DFT results

Formula, Space group, Case, Theory, Remark, Result
TiWSi4, P4/mmm, spin-orbit: if heavy, "the Boltzmann equation for a metal (on r²SCAN's electron-phonon coupling, with PBEsol's spin-orbit correction)", -, "phonon-limited electrical resistivity at 300 K (r2SCAN, including any spin-orbit correction) 18.06 μΩ·cm; ρph(300 K) along the best-conducting direction (r2SCAN, SOC-corrected where applicable) 16.15 μΩ·cm; resistivity along the most resistive direction divided by that along the least resistive (r²SCAN, any spin-orbit correction included) 1.46; electron MFP at 300 K (r²SCAN, incl. SOC correction if any) 10.1 nm; τ_Drude (300 K, r2SCAN, SOC-corrected where applicable) 12.9 fs; 300 K resistivity of 8-nm-wide square nanowires from r2SCAN, corrected for spin-orbit interaction where applicable 31.2 μΩ·cm"
ScZrN2, P63/mmc, spin-orbit: if heavy, "phonons alone in r²SCAN, at 300 K", -, "phonon-limited electrical resistivity at 300 K (r2SCAN, including any spin-orbit correction) 25.30 μΩ·cm; electron MFP at 300 K (r²SCAN, incl. SOC correction if any) 8.1 nm"
Sr4O3, R-3m, spin-orbit: if heavy, "phonons alone in r²SCAN, at 300 K", -, "phonon-limited electrical resistivity at 300 K (r2SCAN, including any spin-orbit correction) 63.11 μΩ·cm; electron MFP at 300 K (r²SCAN, incl. SOC correction if any) 7.7 nm"
NaSc4B4O2N, P-3m1, spin-orbit: if heavy, "phonons alone in r²SCAN, at 300 K", -, "phonon-limited electrical resistivity at 300 K (r2SCAN, including any spin-orbit correction) 65.56 μΩ·cm; electron MFP at 300 K (r²SCAN, incl. SOC correction if any) 5.0 nm"
YSiF, Cmcm, spin-orbit: if heavy, "phonons alone in r²SCAN, at 300 K", -, "phonon-limited electrical resistivity at 300 K (r2SCAN, including any spin-orbit correction) 45.25 μΩ·cm; electron MFP at 300 K (r²SCAN, incl. SOC correction if any) 9.3 nm"
Ti2Ag5B2, P-3m1, spin-orbit: if heavy, "phonons alone in r²SCAN, at 300 K", -, "phonon-limited electrical resistivity at 300 K (r2SCAN, including any spin-orbit correction) 11.12 μΩ·cm; electron MFP at 300 K (r²SCAN, incl. SOC correction if any) 16.6 nm"
NaCa2C6S2, R3m, spin-orbit: if heavy, "phonons alone in r²SCAN, at 300 K", -, "phonon-limited electrical resistivity at 300 K (r2SCAN, including any spin-orbit correction) 10.21 μΩ·cm; electron MFP at 300 K (r²SCAN, incl. SOC correction if any) 29.9 nm"
Mg3InB2, P3m1, spin-orbit: if heavy, "phonons alone in r²SCAN, at 300 K", -, "phonon-limited electrical resistivity at 300 K (r2SCAN, including any spin-orbit correction) 9.76 μΩ·cm; electron MFP at 300 K (r²SCAN, incl. SOC correction if any) 14.5 nm"
HfBeSi, P63/mmc, spin-orbit: if heavy, "the Boltzmann equation for a metal (on r²SCAN's electron-phonon coupling, with PBEsol's spin-orbit correction)", -, "phonon-limited electrical resistivity at 300 K (r2SCAN, including any spin-orbit correction) 20.41 μΩ·cm; ρph(300 K) along the best-conducting direction (r2SCAN, SOC-corrected where applicable) 17.50 μΩ·cm; resistivity along the most resistive direction divided by that along the least resistive (r²SCAN, any spin-orbit correction included) 1.27; electron MFP at 300 K (r²SCAN, incl. SOC correction if any) 30.3 nm; Drude transport lifetime τtr at T = 300 K 58.9 fs; 300 K resistivity of 8-nm-wide square nanowires from r2SCAN, corrected for spin-orbit interaction where applicable 65.2 μΩ·cm"
Sc2SnTe, R-3m, spin-orbit: if heavy, "the Boltzmann equation for a metal (on r²SCAN's electron-phonon coupling, with PBEsol's spin-orbit correction)", -, "phonon-limited electrical resistivity at 300 K (r2SCAN, including any spin-orbit correction) 25.45 μΩ·cm; ρph(300 K) along the best-conducting direction (r2SCAN, SOC-corrected where applicable) 25.04 μΩ·cm; resistivity along the most resistive direction divided by that along the least resistive (r²SCAN, any spin-orbit correction included) 1.05; electron MFP at 300 K (r²SCAN, incl. SOC correction if any) 18.8 nm; Drude transport lifetime τtr at T = 300 K 33.2 fs; 300 K resistivity of 8-nm-wide square nanowires from r2SCAN, corrected for spin-orbit interaction where applicable 81.5 μΩ·cm"
Th5Sn3B, P63/mcm, spin-orbit: if heavy, "the Boltzmann equation for a metal (on r²SCAN's electron-phonon coupling, with PBEsol's spin-orbit correction)", -, "phonon-limited electrical resistivity at 300 K (r2SCAN, including any spin-orbit correction) 119.35 μΩ·cm; ρph(300 K) along the best-conducting direction (r2SCAN, SOC-corrected where applicable) 54.39 μΩ·cm; resistivity along the most resistive direction divided by that along the least resistive (r²SCAN, any spin-orbit correction included) 5.45; electron MFP at 300 K (r²SCAN, incl. SOC correction if any) 2.7 nm; τ_Drude (300 K, r2SCAN, SOC-corrected where applicable) 8.5 fs; 300 K resistivity of 8-nm-wide square nanowires from r2SCAN, corrected for spin-orbit interaction where applicable 60.5 μΩ·cm"
LiNi3Zn2, P-3m1, spin-orbit: if heavy, "phonons alone in r²SCAN, at 300 K", -, "phonon-limited electrical resistivity at 300 K (r2SCAN, including any spin-orbit correction) 5.40 μΩ·cm; electron MFP at 300 K (r²SCAN, incl. SOC correction if any) 30.9 nm"
Ba5Nb2O9, I4/mmm, spin-orbit: if heavy, "phonons alone in r²SCAN, at 300 K", -, "phonon-limited electrical resistivity at 300 K (r2SCAN, including any spin-orbit correction) 28.67 μΩ·cm; electron MFP at 300 K (r²SCAN, incl. SOC correction if any) 12.2 nm"
ScZr2B6, P6/mmm, spin-orbit: if heavy, "phonons alone in r²SCAN, at 300 K", -, "phonon-limited electrical resistivity at 300 K (r2SCAN, including any spin-orbit correction) 6.53 μΩ·cm; electron MFP at 300 K (r²SCAN, incl. SOC correction if any) 23.9 nm"
Sc2BSe, P63/mmc, spin-orbit: if heavy, "phonons alone in r²SCAN, at 300 K", -, "phonon-limited electrical resistivity at 300 K (r2SCAN, including any spin-orbit correction) 59.02 μΩ·cm; electron MFP at 300 K (r²SCAN, incl. SOC correction if any) 4.9 nm"
Hf2SnB, P63/mmc, spin-orbit: if heavy, "the Boltzmann equation for a metal (on r²SCAN's electron-phonon coupling, with PBEsol's spin-orbit correction)", -, "phonon-limited electrical resistivity at 300 K (r2SCAN, including any spin-orbit correction) 15.52 μΩ·cm; ρph(300 K) along the best-conducting direction (r2SCAN, SOC-corrected where applicable) 11.42 μΩ·cm; resistivity along the most resistive direction divided by that along the least resistive (r²SCAN, any spin-orbit correction included) 4.83; electron MFP at 300 K (r²SCAN, incl. SOC correction if any) 13.7 nm; Drude transport lifetime τtr at T = 300 K 17.9 fs; 300 K resistivity of 8-nm-wide square nanowires from r2SCAN, corrected for spin-orbit interaction where applicable 23.8 μΩ·cm"
NiCo2Te4, Fd-3m, spin-orbit: if heavy, "the Boltzmann equation for a metal (on r²SCAN's electron-phonon coupling, with PBEsol's spin-orbit correction)", -, "phonon-limited electrical resistivity at 300 K (r2SCAN, including any spin-orbit correction) 45.96 μΩ·cm; ρph(300 K) along the best-conducting direction (r2SCAN, SOC-corrected where applicable) 45.96 μΩ·cm; resistivity along the most resistive direction divided by that along the least resistive (r²SCAN, any spin-orbit correction included) 1.00; electron MFP at 300 K (r²SCAN, incl. SOC correction if any) 15.5 nm; Drude transport lifetime τtr at T = 300 K 21.2 fs; 300 K resistivity of 8-nm-wide square nanowires from r2SCAN, corrected for spin-orbit interaction where applicable 88.6 μΩ·cm"
MgHfTiZnAl4, Pmm2, spin-orbit: if heavy, "the Boltzmann equation for a metal (on r²SCAN's electron-phonon coupling, with PBEsol's spin-orbit correction)", -, "phonon-limited electrical resistivity at 300 K (r2SCAN, including any spin-orbit correction) 10.12 μΩ·cm; lowest principal resistivity ρ_min at 300 K (phonon scattering only) 8.08 μΩ·cm; ratio of the largest to the smallest principal resistivity 2.00; electron MFP at 300 K (r²SCAN, incl. SOC correction if any) 17.7 nm; τ_Drude (300 K, r2SCAN, SOC-corrected where applicable) 23.1 fs; 300 K resistivity of 8-nm-wide square nanowires from r2SCAN, corrected for spin-orbit interaction where applicable 22.1 μΩ·cm"
LiTi4N4, I4/mmm, spin-orbit: if heavy, "phonons alone in r²SCAN, at 300 K", -, "phonon-limited electrical resistivity at 300 K (r2SCAN, including any spin-orbit correction) 29.29 μΩ·cm; electron MFP at 300 K (r²SCAN, incl. SOC correction if any) 3.6 nm"
Ta5W4B2, Cmmm, spin-orbit: if heavy, "the Boltzmann equation for a metal (on r²SCAN's electron-phonon coupling, with PBEsol's spin-orbit correction)", -, "phonon-limited electrical resistivity at 300 K (r2SCAN, including any spin-orbit correction) 8.58 μΩ·cm; lowest principal resistivity ρ_min at 300 K (phonon scattering only) 6.32 μΩ·cm; ratio of the largest to the smallest principal resistivity 3.43; electron MFP at 300 K (r²SCAN, incl. SOC correction if any) 17.3 nm; τ_Drude (300 K, r2SCAN, SOC-corrected where applicable) 20.3 fs; 300 K resistivity of 8-nm-wide square nanowires from r2SCAN, corrected for spin-orbit interaction where applicable 17.1 μΩ·cm"
Rb3Au3Zn4, P-3m1, spin-orbit: if heavy, "the Boltzmann equation for a metal (on r²SCAN's electron-phonon coupling, with PBEsol's spin-orbit correction)", relaxed again to a volume 8% larger than its try's, "phonon-limited electrical resistivity at 300 K (r2SCAN, including any spin-orbit correction) 24.12 μΩ·cm; electron MFP at 300 K (r²SCAN, incl. SOC correction if any) 10.6 nm"
NbW4Ge2Si8, I4/mmm, spin-orbit: if heavy, "the Boltzmann equation for a metal (on r²SCAN's electron-phonon coupling, with PBEsol's spin-orbit correction)", -, "phonon-limited electrical resistivity at 300 K (r2SCAN, including any spin-orbit correction) 22.14 μΩ·cm; ρph(300 K) along the best-conducting direction (r2SCAN, SOC-corrected where applicable) 18.31 μΩ·cm; resistivity along the most resistive direction divided by that along the least resistive (r²SCAN, any spin-orbit correction included) 2.08; electron MFP at 300 K (r²SCAN, incl. SOC correction if any) 19.0 nm; τ_Drude (300 K, r2SCAN, SOC-corrected where applicable) 24.8 fs; 300 K resistivity of 8-nm-wide square nanowires from r2SCAN, corrected for spin-orbit interaction where applicable 41.0 μΩ·cm"
C49 ZrSi2, -, spin-orbit: if heavy, "phonons alone in r²SCAN, at 300 K", -, "phonon-limited electrical resistivity at 300 K (r2SCAN, including any spin-orbit correction) 17.06 μΩ·cm; electron MFP at 300 K (r²SCAN, incl. SOC correction if any) 15.0 nm"
Y2N, R-3m, spin-orbit: if heavy, "phonons alone in r²SCAN, at 300 K", -, "phonon-limited electrical resistivity at 300 K (r2SCAN, including any spin-orbit correction) 45.54 μΩ·cm; electron MFP at 300 K (r²SCAN, incl. SOC correction if any) 3.8 nm"